Calculated properties

Task: estimate the DFT-r2SCAN result for Ag1 Cu2 Pr2 in Cmmm, #65.
Answer: ρ_calc 7.63 g/cm^3, energy above the convex hull of competing phases 6 meV per atom and total density of states (TDOS) at EF 0.59 per eV per atom